Computed values

compound	symmetry	case	method	remark	result	lab value
SnNiRhSc	F-43m	-	DFT-r2SCAN	-	density of states within about 0.2 eV of the Fermi level 0.665 states/eV per atom; mean Fermi velocity 4.482 10⁵ m/s	-
SnTa	I4/mmm	-	WC	-	density of states within about 0.2 eV of the Fermi level 0.784 states/eV per atom; mean Fermi velocity 3.937 10⁵ m/s	-
NiWP	P-62m	uniaxial strain ∥ [0001]: -1.2%	rSCAN	-	density of states within about 0.2 eV of the Fermi level 0.669 states/eV per atom	-
WHf3	Immm	same cell size and shape as Ta3W	WC	-	density of states within about 0.2 eV of the Fermi level 1.061 states/eV per atom; mean Fermi velocity 4.157 10⁵ m/s	-
ordered PbCdS0.5Te1.5	C2/m	-	SOGGA	-	density of states within about 0.2 eV of the Fermi level 0.089 states/eV per atom	-
molybdenum iron boride	P4/mbm	-	mBEEF	-	density of states within about 0.2 eV of the Fermi level 0.449 states/eV per atom; spin polarisation near the Fermi level 5.48 %; largest spin moment on one atom 2.061 μB	-
NpRh2Ge2	I4/mmm	+1.5% biaxial strain in the (110) plane	DFT-HSE06	-	density of states within about 0.2 eV of the Fermi level 0.334 states/eV per atom; spin polarisation near the Fermi level 6.11 %; largest spin moment on one atom 3.817 μB	-
V5Cr3	P4/mmm	+1% uniaxial strain along [110]	DFT-r2SCAN	-	density of states within about 0.2 eV of the Fermi level 1.131 states/eV per atom; energy relative to the unstrained cell -0.188 meV/atom; uniaxial stress, positive in tension -0.331 GPa	-
MoNbBa2O6	Fm-3m	external pressure of 10 GPa	OFR2	not the ground state	density of states within about 0.2 eV of the Fermi level 0.354 states/eV per atom; spin polarisation near the Fermi level 18.32 %	-
Ga2NiBa	Cmcm	-	DFT (LDA)	-	density of states within about 0.2 eV of the Fermi level 0.598 states/eV per atom	-
tetragonal yttrium disilicide	-	-	LDA (VWN)	-	density of states within about 0.2 eV of the Fermi level 0.437 states/eV per atom	-
AuBaP	P-6m2	uniaxial strain ∥ [0001]: +1.5%	DFT-PBEsol	-	density of states within about 0.2 eV of the Fermi level 0.199 states/eV per atom; energy relative to the unstrained cell 1.424 meV/atom; uniaxial stress, positive in tension 1.104 GPa	-
A7 elemental phosphorus	R-3m	uniaxial strain ∥ [1-100]: -1%	N12	-	density of states within about 0.2 eV of the Fermi level 0.163 states/eV per atom; mean Fermi velocity 6.266 10⁵ m/s	-
Cu3PtCo3	Imm2	-	DFT-PBEsol	-	density of states within about 0.2 eV of the Fermi level 1.005 states/eV per atom; spin polarisation near the Fermi level -66.69 %; largest spin moment on one atom 1.622 μB	-
In4CuNi2	R-3m	same cell size and shape as Ni2CuSn4	r2SCAN+rVV10	-	density of states within about 0.2 eV of the Fermi level 0.502 states/eV per atom	-
AlB4NP4	R3m	-	EV93	-	density of states within about 0.2 eV of the Fermi level 0.147 states/eV per atom	-
MnPt4Ni5	P4/m	-	optB88-vdW	-	density of states within about 0.2 eV of the Fermi level 1.466 states/eV per atom; spin polarisation near the Fermi level -16.98 %; largest spin moment on one atom 3.261 μB	-
ordered La2Co2Al0.5Ga0.5	C2	same cell size and shape as La4Ru4AlGa	DFT-HSE06	-	density of states within about 0.2 eV of the Fermi level 0.577 states/eV per atom	-
Al3Ir2Nb	P4/mmm	same cell size and shape as NbNi2Al3	DFT (LDA)	-	density of states within about 0.2 eV of the Fermi level 0.218 states/eV per atom	-
YAlSi2	P-3m1	-	PBEsol+U	-	density of states within about 0.2 eV of the Fermi level 0.276 states/eV per atom	-
IrFeCaGe2	I-4m2	(100) biaxial strain, ε = +1.5%	HISS	-	density of states within about 0.2 eV of the Fermi level 0.272 states/eV per atom; spin polarisation near the Fermi level 26.25 %; largest spin moment on one atom 3.279 μB	-
Pt3TeSSe4	P3m1	-	MN15-L	-	density of states within about 0.2 eV of the Fermi level 0.202 states/eV per atom	-
SnMn3	Fm-3m	[001] axis strained by -4.5%, remaining dimensions unchanged	r2SCAN+rVV10	not the ground state	density of states within about 0.2 eV of the Fermi level 0.766 states/eV per atom; mean Fermi velocity 3.802 10⁵ m/s; spin polarisation near the Fermi level -49.92 %; largest spin moment on one atom 3.786 μB	unstrained SnMn3 (phase not stated): ordered moment 3 μB (for Mn, approximate, non-collinear 120 degree order)
Bi2SnHf6	P-62m	uniaxial strain ∥ [0001]: +1.5%	r2SCAN+D3(BJ)	-	density of states within about 0.2 eV of the Fermi level 0.345 states/eV per atom	-
Ni2Fe7	P-3m1	-	DFT-HSE06	-	density of states within about 0.2 eV of the Fermi level 0.293 states/eV per atom; spin polarisation near the Fermi level -16.92 %; largest spin moment on one atom 3.238 μB	-
Sc4CoZnAlGa	R3m	-	DFT-r2SCAN	-	density of states within about 0.2 eV of the Fermi level 0.432 states/eV per atom; spin polarisation near the Fermi level 4.09 %; largest spin moment on one atom 1.678 μB	-
CuZn3S4	P-43m	uniaxial strain ∥ [111]: +3%	r2SCAN+D4	-	density of states within about 0.2 eV of the Fermi level 0.619 states/eV per atom	-
NiVNb2	Ama2	uniaxial strain ∥ [010]: +0.8%	r2SCAN+SOC	-	density of states within about 0.2 eV of the Fermi level 1.286 states/eV per atom	-
D0a Ni3Mo	-	(010) biaxial strain, ε = -1.2%	SOGGA11	-	density of states within about 0.2 eV of the Fermi level 0.890 states/eV per atom	-
AgNbHf	I4mm	-	DFT-HSE06	-	density of states within about 0.2 eV of the Fermi level 0.396 states/eV per atom; mean Fermi velocity 5.711 10⁵ m/s	-
W8Nb	I4/mmm	-	DFT-PBEsol	-	density of states within about 0.2 eV of the Fermi level 0.423 states/eV per atom	-
SrIrPb	P4/nmm	at 4 GPa	PBEsol+SOC	-	density of states within about 0.2 eV of the Fermi level 0.589 states/eV per atom	-